Calculations on an intermediate of the gas-phase ligand exchange Ru(C2H5)Cp(CO)2 + AlH3 → RuH(C2H5)(CO)2 + AlH2Cp (singlet, with both the old and the new bonds) with ωB97X-D3(BJ) yield a d(Al–C) for the bond formed by the reaction of 2.02 Å and a Mayer bond order (MBO) of the Al–C bond created during the reaction of 1.07. With r2SCAN+rVV10, we obtain for the reaction H2S(g) → S(surface) + H2(g) on S/NiAl(110) with 1.1 S atoms nm⁻² adsorbed on the originally clean surface (0.92 nm² cell) (remark: this method missed its lab check) a mean energy of reaction for building up this coverage from zero of -1.85 eV. Calculations on single Sb atom on a freestanding hexagonal-phase SiO2 bilayer, pristine with RPBE on r2SCAN+rVV10 geometries (remark: not checked against measurements; the top is a crossing of two electronic states; assumes that the spin changes freely) yield a through-sheet diffusion barrier from where the atom lands of 3.49 eV. With HSE06, we obtain for the H_i-C_Si complex in silicon (in its lowest form at each charge) a defect relaxation volume for q = 0 of -10.3 Å3, a slope of the defect formation energy versus biaxial strain in the (001) plane (tensile positive) for charge state 0 of 79 meV/%, a rate of change of the formation energy with uniaxial-stress tensile strain along [110], q = 0, lowest value over orientations of -19 meV/% and a highest slope of formation energy vs. tensile strain among defect orientations, uniaxial stress along [110], charge 0 of 94 meV/%.